formula & symmetry & system & theory & remark & defect formation energy [eV] \\
\hline
CsRbHgSn & Amm2 & neutral Sn vacancy (6-fold site), 32-atom cell, from the pure elements & GGA-PBEsol & doubtful & 1.34 \\
Cd$_2$SnGeAs$_4$ & I-4 & neutral Cd vacancy (V$_{\mathrm{Cd}}$) (site 2 of 2), 32-atom supercell, elemental reference states & r2SCAN meta-GGA & doubtful & 2.32 \\
SrAg$_8$Ga$_4$ & C2/m & neutral Ag vacancy (V$_{\mathrm{Ag}}$) (10-fold site), 26-atom supercell, elemental reference states & r2SCAN meta-GGA & - & 0.55 \\
Pb$_3$CdSn$_3$Te$_7$ & P1 & neutral Pb vacancy (V$_{\mathrm{Pb}}$) (site 2 of 3), 28-atom supercell, elemental reference states & GGA-PBEsol & - & 1.27 \\
B$_5$N$_4$P & Imm2 & neutral B vacancy (V$_{\mathrm{B}}$) (next to 3 N), 70-atom supercell, elemental reference states & r2SCAN meta-GGA & - & 3.48 \\
r-BN & R3m & neutral He interstitial, 50-atom cell, B-rich & OFR2 & doubtful: it includes the strain energy of another functional's geometry & 1.06 \\
In$_5$Ga$_3$Te$_3$Se$_5$ & P1 & neutral Se vacancy (V$_{\mathrm{Se}}$) (site 1 of 5), 32-atom supercell, elemental reference states & PET-MAD-S 1.6+D3(BJ) (machine-learned potential) & - & 2.84 \\
La$_2$Pd$_3$AgGe$_4$ & P-4m2 & neutral Ge on the Pd site (Ge$_{\mathrm{Pd}}$) (5-fold site), 30-atom supercell, elemental reference states & PET-MAD-S 1.6 (machine-learned potential) & - & 1.13 \\